First-principles data

Within G0W0@r²SCAN (with r²SCAN's spin-orbit coupling added), Al$_2$MgSbAsSe$_4$ (space group P3m1, No. 156) is found to have a calculated minimum direct band gap (G0W0+SOC) of 2.14 eV and a calculated offset of the smallest direct gap above the band gap in G0W0 with SOC of 0.04 eV.
Within G0W0@r²SCAN (with r²SCAN's spin-orbit coupling added), HgIn2S4 (space group Fd-3m) is found to have a calculated minimum direct band gap (G0W0+SOC) of 1.81 eV and a calculated offset of the smallest direct gap above the band gap in G0W0 with SOC of 0.24 eV.